r2SCAN and r2SCAN+rVV10 gives AuAlSe$_{2}$ (No. 72) an electronic permittivity of 6.78, an ionic permittivity of 1.40, a refractive index of 2.60, a birefringence of 0.357, a reflectance below the gap of 0.198 and an electronic polarisability of 15.1 Å³ per formula unit.
HSE06 hybrid DFT predicts that MgCdSe2 (R3m) has an electronic permittivity of 5.05, a refractive index of 2.25, a birefringence of 0.010, a reflectance below the gap of 0.148 and an electronic polarisability of 14.9 Å³ per formula unit.
PBEsol+U gives Pr$_{3}$IrO$_{7}$ (No. 63) (remark: has imaginary modes) an electronic permittivity of 7.30, a refractive index of 2.70, a birefringence of 0.053, a reflectance below the gap of 0.211, an electronic polarisability of 24.9 Å³ per formula unit and a highest polar longitudinal frequency of 653 cm-1.
HSE06 hybrid DFT gives Zn2TeSe (I-42d) an electronic permittivity of 6.75, a refractive index of 2.60, a birefringence of 0.008, a reflectance below the gap of 0.197 and an electronic polarisability of 15.8 Å³ per formula unit.
HSE06 hybrid DFT gives Cs$_{2}$ZnH$_{4}$ (No. 62) an electronic permittivity of 3.01, a refractive index of 1.73, a birefringence of 0.003, a reflectance below the gap of 0.072 and an electronic polarisability of 14.3 Å³ per formula unit.
r2SCAN and r2SCAN+rVV10 gives beta-plumbous oxide an electronic permittivity of 6.21, an ionic permittivity of 68.9, a refractive index of 2.49, a birefringence of 0.173, a reflectance below the gap of 0.183 and an electronic polarisability of 5.82 Å³ per formula unit. As measured, it has a refractive index of 2.61 (massicot, at 589 nm) and a size of the birefringence of 0.2 (massicot, at 671 nm, greatest minus least index, Li light).
HSE06 hybrid DFT predicts that Ga$_{2}$Se$_{2}$S (No. 9) has an electronic permittivity of 5.96, a refractive index of 2.44, a birefringence of 0.100, a reflectance below the gap of 0.176 and an electronic polarisability of 18.2 Å³ per formula unit.
HSE06 hybrid DFT predicts that BaMg2OsH8 (P42/mmc) has an electronic permittivity of 4.14, a refractive index of 2.04, a birefringence of 0.087, a reflectance below the gap of 0.116 and an electronic polarisability of 16.3 Å³ per formula unit.
HSE06 hybrid DFT gives PtS$_{2}$ (platinum disulphide) (No. 166) an electronic permittivity of 10.3, a refractive index of 3.21, a birefringence of 1.267, a reflectance below the gap of 0.276 and an electronic polarisability of 10.8 Å³ per formula unit.
r2SCAN meta-GGA gives BiGaO2S (P4mm) an electronic permittivity of 6.43, an ionic permittivity of 22.2, a refractive index of 2.53, a birefringence of 0.254, a reflectance below the gap of 0.189 and an electronic polarisability of 12.4 Å³ per formula unit.
r2SCAN and r2SCAN+rVV10 gives Ag$_{3}$NbSe$_{4}$ (No. 215) an electronic permittivity of 5.51, an ionic permittivity of 0.37, a refractive index of 2.35, a birefringence of 0.000, a reflectance below the gap of 0.162 and an electronic polarisability of 32.9 Å³ per formula unit.
HSE06 hybrid DFT predicts that BaTe (barium monotelluride) (No. 221) has an electronic permittivity of 6.91, a refractive index of 2.63, a birefringence of 0.000, a reflectance below the gap of 0.201 and an electronic polarisability of 11.8 Å³ per formula unit. In experiments on BaTe (Fm-3m), the refractive index is 2.44 (at 589 nm). In experiments on BaTe (rock-salt, Fm-3m), the electronic permittivity is 5.3.
HSE06 hybrid DFT predicts that Li$_{2}$SnSe$_{3}$ (No. 9) has an electronic permittivity of 5.04, a refractive index of 2.24, a birefringence of 0.112, a reflectance below the gap of 0.147 and an electronic polarisability of 20.7 Å³ per formula unit.
HSE06 hybrid DFT gives Cu$_{2}$FeCrO$_{4}$ (No. 164) an electronic permittivity of 5.92, a refractive index of 2.43, a birefringence of 0.231, a reflectance below the gap of 0.174 and an electronic polarisability of 13.3 Å³ per formula unit.
HSE06 hybrid DFT predicts that Sr$_{2}$Ge (distrontium germanide) (No. 225) has an electronic permittivity of 9.44, a refractive index of 3.07, a birefringence of 0.000, a reflectance below the gap of 0.259 and an electronic polarisability of 19.7 Å³ per formula unit.
HSE06 hybrid DFT gives MnInZrF7 (Cmcm) an electronic permittivity of 2.64, a refractive index of 1.62, a birefringence of 0.023, a reflectance below the gap of 0.057 and an electronic polarisability of 12.8 Å³ per formula unit.